DFT results

## fluorite calcium fluoride, F vacancy defect (Vac_F), charge +1, atom: Ca with 7 F at 2.25 to 2.31 Å, 2.5 Å from the defect
HSE06 ΔSCF on r2SCAN geometries results
remark: such values missed their lab check, which had only other elements
Ca 2p core-level shift (CLS) referenced to the ideal bulk crystal: 0.44 eV